Simulation summary

Q: What does r²SCAN+rVV10 give for polar orthorhombic (Pca21) HfO2 with Bi on 12.5% of the cation sites and compensating vacancies on 3.12% of the O sites (stress-free, one quasi-random Hf28Bi4O62 cell, uniform polarization reversal with the polar and spacer layers swapping roles) (remark: this method missed its lab check; real films switch at far lower fields)?
A: The intrinsic coercive field from the path's steepest slope (forward) is 12.4 MV/cm and the intrinsic coercive field from the path's steepest slope (backward) is 5.1 MV/cm.

Task: estimate the LDA result for polar orthorhombic (Pca21) ZrO2 with Sr on 3.12% of the cation sites and compensating vacancies on 1.56% of the O sites ((001) film at +3% biaxial strain, one quasi-random Zr31SrO63 cell, uniform polarization reversal with oxygen crossing the cation planes, through Pbcm) (remark: the same calculation in r2SCAN+rVV10 missed its lab check; real films switch at far lower fields).
Answer: intrinsic coercive field from the path's steepest slope (forward) 13.6 MV/cm and intrinsic coercive field from the path's steepest slope (backward) 13.6 MV/cm

Q: What does LDA give for polar orthorhombic ZrO₂ (space group 29) with a cation-site Ti fraction of 6.25% ((111) film at -1% biaxial strain, one quasi-random Zr30Ti2O64 cell, uniform polarization reversal with oxygen crossing the cation planes, through Pbcm) (remark: the same calculation in r2SCAN+rVV10 missed its lab check; real films switch at far lower fields)?
A: The intrinsic coercive field from the path's steepest slope (forward) is 13.7 MV/cm and the intrinsic coercive field from the path's steepest slope (backward) is 13.6 MV/cm.

Task: estimate the r2SCAN result for polar orthorhombic (Pca21) HfO2 ((011) film at +1% biaxial strain, uniform polarization reversal through the tetragonal structure) (remark: the same calculation in r2SCAN+rVV10 missed its lab check; the tetragonal structure is no minimum here, so the path may pass by others; real films switch at far lower fields).
Answer: intrinsic coercive field from the path's steepest slope (forward) 17.9 MV/cm and intrinsic coercive field from the path's steepest slope (backward) 17.8 MV/cm

Q: What does r²SCAN+rVV10 give for polar o-Hf₀.₅Zr₀.₅O₂ with 3.12% of the cations replaced by Ca and 1.56% of the O sites left vacant as compensation ((111) film at -2% biaxial strain, one quasi-random Zr16Hf15CaO63 cell, uniform polarization reversal with the polar and spacer layers swapping roles) (remark: this method missed its lab check; real films switch at far lower fields)?
A: The intrinsic coercive field from the path's steepest slope (forward) is 8.5 MV/cm and the intrinsic coercive field from the path's steepest slope (backward) is 6.1 MV/cm.

Task: estimate the PBEsol result for polar o-ZrO₂ co-doped with cation-site Al (6.25%) and anion-site F (3.12%) (stress-free, one quasi-random Zr30Al2O62F2 cell, uniform polarization reversal with oxygen crossing the cation planes, through Pbcm) (remark: the same calculation in r2SCAN+rVV10 missed its lab check; real films switch at far lower fields).
Answer: intrinsic coercive field from the path's steepest slope (forward) 13.6 MV/cm and intrinsic coercive field from the path's steepest slope (backward) 11.4 MV/cm

Q: What does r2SCAN give for wurtzite Al0.67Sc0.33N with La on 16.7% of the cation sites ((0001) film at -2% biaxial strain, one quasi-random Al24Sc16La8N48 cell, uniform polarization reversal through the layered hexagonal structure) (remark: the same calculation in r2SCAN+rVV10 missed its lab check; real films switch at far lower fields)?
A: The intrinsic coercive field from the path's steepest slope (forward) is 33.9 MV/cm and the intrinsic coercive field from the path's steepest slope (backward) is 31.4 MV/cm.

Task: estimate the r2SCAN result for orthorhombic Pca2₁ Hf₀.₅Zr₀.₅O₂ ((111) film at +1% biaxial strain, one quasi-random Hf16Zr16O64 cell, uniform polarization reversal with oxygen crossing the cation planes, through Pbcm) (remark: the same calculation in r2SCAN+rVV10 missed its lab check; real films switch at far lower fields).
Answer: intrinsic coercive field from the path's steepest slope (forward) 16.7 MV/cm and intrinsic coercive field from the path's steepest slope (backward) 16.8 MV/cm

Task: estimate the PBEsol result for Pca2_1 ZrO₂:Ce (6.25% of cation sites) with the dopants placed in successive adjacent cation planes perpendicular to the polar phase's c axis (stress-free, Zr30Ce2O64 cell, uniform polarization reversal with oxygen crossing the cation planes, through Pbcm) (remark: the same calculation in r2SCAN+rVV10 missed its lab check; real films switch at far lower fields).
Answer: intrinsic coercive field from the path's steepest slope (forward) 13.7 MV/cm and intrinsic coercive field from the path's steepest slope (backward) 13.7 MV/cm

Q: What does r²SCAN+rVV10 give for wurtzite AlN with 25% La on the cation sublattice (stress-free, one quasi-random Al36La12N48 cell, uniform polarization reversal through the layered hexagonal structure) (remark: this method missed its lab check; real films switch at far lower fields)?
A: The intrinsic coercive field from the path's steepest slope (forward) is 36.3 MV/cm and the intrinsic coercive field from the path's steepest slope (backward) is 29.2 MV/cm.

Q: What does LDA give for wurtzite ZnO with 33.3% Cd on the cation sublattice (stress-free, one quasi-random Zn32Cd16O48 cell, uniform polarization reversal through the layered hexagonal structure) (remark: the same calculation in r2SCAN+rVV10 missed its lab check; real films switch at far lower fields)?
A: The intrinsic coercive field from the path's steepest slope (forward) is 16.0 MV/cm and the intrinsic coercive field from the path's steepest slope (backward) is 16.2 MV/cm.

Task: estimate the r2SCAN result for ZrO₂:Si (polar orthorhombic, Pca2_1) with Si on 6.25% of cation sites and 1.56% of O sites vacant, the vacancies uncompensated (stress-free, one quasi-random Zr30Si2O63 cell, uniform polarization reversal with oxygen crossing the cation planes, through Pbcm) (remark: the same calculation in r2SCAN+rVV10 missed its lab check; real films switch at far lower fields).
Answer: intrinsic coercive field from the path's steepest slope (forward) 31.7 MV/cm and intrinsic coercive field from the path's steepest slope (backward) 18.3 MV/cm

Task: estimate the r²SCAN+rVV10 result for polar orthorhombic (Pca21) ZrO2 with Ca on 3.12% of the cation sites and compensating vacancies on 1.56% of the O sites ((001) film at 0% biaxial strain, one quasi-random Zr31CaO63 cell, uniform polarization reversal with the polar and spacer layers swapping roles) (remark: this method missed its lab check; real films switch at far lower fields).
Answer: intrinsic coercive field from the path's steepest slope (forward) 8.0 MV/cm and intrinsic coercive field from the path's steepest slope (backward) 7.1 MV/cm

Task: estimate the r²SCAN+rVV10 result for polar orthorhombic (Pca21) ZrO2 with Nb on 12.5% of the cation sites and compensating vacancies on 3.12% of the cation sites (stress-free, one quasi-random Zr27Nb4O64 cell, uniform polarization reversal with oxygen crossing the cation planes, through Pbcm) (remark: this method missed its lab check; real films switch at far lower fields).
Answer: intrinsic coercive field from the path's steepest slope (forward) 14.6 MV/cm and intrinsic coercive field from the path's steepest slope (backward) 17.2 MV/cm

Task: estimate the r²SCAN+rVV10 result for the polar Pca2₁ phase of ZrO₂ with 12.5 cat.% La and compensating vacancies on 3.12% of O sites, the La filling adjacent cation planes perpendicular to b in turn (stress-free, Zr28La4O62 cell, uniform polarization reversal with oxygen crossing the cation planes, through Pbcm) (remark: this method missed its lab check; includes an atom's hop to another site; real films switch at far lower fields).
Answer: intrinsic coercive field from the path's steepest slope (forward) 16.1 MV/cm and intrinsic coercive field from the path's steepest slope (backward) 12.7 MV/cm

Task: estimate the r²SCAN+rVV10 result for magnesium- and hafnium-codoped wurtzite GaN, with 8.33% and 8.33% of cation sites occupied, respectively (stress-free, one quasi-random Ga40Mg4Hf4N48 cell, uniform polarization reversal through the layered hexagonal structure) (remark: this method missed its lab check; real films switch at far lower fields).
Answer: intrinsic coercive field from the path's steepest slope (forward) 31.4 MV/cm and intrinsic coercive field from the path's steepest slope (backward) 29.7 MV/cm